First-principles data

Task: estimate the r2SCAN+rVV10 result for In3SbTe2 in P-3m1 (remark: metallic, and in good metals electrons carry most of the heat).
Answer: electronic thermal conductivity at room temperature from the Wiedemann–Franz law (r2SCAN) 42 W/m-K, Pugh's ductility index (B/G) 2.01, speed of longitudinal sound waves 3.60 km/s, transverse sound velocity 1.97 km/s, mean sound speed 2.20 km/s, Debye temperature θD 213 K and theoretical minimum κL 0.45 W/m-K